r²SCAN run on monoclinic stannous sulfate (No. 14) finished: shear modulus = 12.3 GPa, Young's modulus = 29.5 GPa, Poisson ratio = 0.20, density = 3.92 g/cm³, hydrostatic bulk modulus = 9.9 GPa, universal anisotropy index = 2.9 [observed: SnSO4 (orthorhombic, Pnma): density = 4.15 g/cm³ (298 K)]
r²SCAN run on orthorhombic MgPd2Sn2 (No. 59) finished: electrons per atom (filled shells, Pd 4d) = 9.4, band centre from the Fermi level (filled shells, Pd 4d) = -3.55 eV, electrons per atom (filled shells, Sn 5s) = 1.5, band centre from the Fermi level (filled shells, Sn 5s) = -7.62 eV, electrons per atom (filled shells, Sn 5p) = 2.8, band centre from the Fermi level (filled shells, Sn 5p) = -3.33 eV
r²SCAN run on tetragonal CoHPtV2 (No. 123) finished: states at Fermi level with spin-orbit coupling = 0.47 per eV per atom, cohesive energy with spin-orbit coupling = 4.63 eV/atom
r²SCAN run on orthorhombic Ni3Y3Zn8 (No. 71) finished: nearest neighbours (Ni–Zn) = 2.42 Å, nearest neighbours (Y–Ni) = 2.89 Å, nearest neighbours (Y–Zn) = 2.93 Å
r²SCAN run on orthorhombic magnesium borohydride (No. 22) finished: volume = 15.0 Å³ per atom
r²SCAN run on tetragonal Ge2HgLa2 (No. 127) finished: mean Bader charge (La) = 1.46 e, mean Bader charge (Hg) = -0.74 e, mean Bader charge (Ge) = -1.09 e
r²SCAN run on tetragonal CoDyGa5 (No. 123) finished: reflectance (450 nm) = 61 %, reflectance (550 nm) = 53 %, reflectance (633 nm) = 51 %, reflectance (650 nm) = 52 %
r²SCAN run on MgTa2Pt9 (P4/mmm) finished: electrons per atom (filled shells, Ta 5d) = 3.8, band centre from the Fermi level (filled shells, Ta 5d) = -4.65 eV, electrons per atom (filled shells, Pt 5d) = 9.0, band centre from the Fermi level (filled shells, Pt 5d) = -4.22 eV
r²SCAN run on orthorhombic B6Ni3Y2 (No. 65) finished: bulk modulus = 196 GPa
r2SCAN+rVV10 run on monoclinic SbSe3Te2Y6 (No. 12) finished: volume = 26.3 Å³ per atom
r²SCAN run on trigonal Ag2AuY3 (No. 164) finished: mean Bader charge (Y) = 1.64 e, mean Bader charge (Ag) = -1.44 e, mean Bader charge (Au) = -2.05 e
r²SCAN run on orthorhombic B14BeMg (No. 74) finished: mean electron mass = 0.52 electron masses
r²SCAN run on Na2GaF5 (Cmcm) finished: field gradient Vzz (Na) = 0.59 ×10²¹ V/m², field gradient's asymmetry (Na) = 0.54, quadrupole coupling size (Na) = 1.47 MHz, highest NQR line (Na) = 0.770 MHz, field gradient Vzz (Ga) = 7.31 ×10²¹ V/m², field gradient's asymmetry (Ga) = 0.17
r²SCAN run on Pt3Sb (I4/mmm) finished: interband ε2 (3 eV) = 20, interband ε2 (5 eV) = 8.5
r2SCAN+rVV10 shifted to the HSE06 gap run on monoclinic BiISe2Sr4 (No. 10) finished: refractive index at long wavelengths = 2.54, electronic permittivity = 6.44, refractive index at 589 nm = 2.83, birefringence at long wavelengths = 0.122, birefringence at 589 nm = 0.292, onset of direct absorption at 1 per μm = 0.72 eV
r2SCAN+U run on monoclinic FeO6Se2 (No. 14) finished: gap slope with pressure = 1.0 meV/GPa, calculated gap slope with log volume = -0.02 eV, calculated least direct gap slope with log volume = 0.20 eV, log moment slope with log volume = 0.09, hydrostatic bulk modulus = 24.2 GPa